According to HSE06 hybrid DFT, a Vac_C center in Sc2CF2 (P-3m1) (remark: further charges may be stable) has a (3+/2+) thermodynamic transition level above the valence band edge of 0.09 eV and a (3+/2+) thermodynamic transition level below the conduction band edge of 1.76 eV.
At the HSE06 hybrid DFT level, a Vac_Cl center in Mg(NH3)2Cl2 (magnesium chloride diammoniate) (C2/m) (remark: The perfect crystal gains by a distortion that a defect or a carrier set off in another calculation, so it is probably unstable at 0 K, and these numbers are for the undistorted form) shows a (+/0) thermodynamic transition level above the valence band edge of 4.85 eV, a (+/0) thermodynamic transition level below the conduction band edge of 1.52 eV, a (0/−) thermodynamic transition level above the valence band edge of 5.50 eV and a (0/−) thermodynamic transition level below the conduction band edge of 0.87 eV.
According to HSE06 hybrid DFT, a Li_Mg center in Mg6GeO8 (Fm-3m) (remark: further charges may be stable) has a (0/−) thermodynamic transition level above the valence band edge of 0.86 eV and a (0/−) thermodynamic transition level below the conduction band edge of 5.33 eV.
According to HSE06 hybrid DFT, a F_S center in AgGaS2 (silver thiogallate) (Pna21) (Wyck. 4a, frac. coords. 0.1 0.14 0.61) has a (+/−) thermodynamic transition level above the valence band edge of 1.99 eV and a (+/−) thermodynamic transition level below the conduction band edge of 0.39 eV.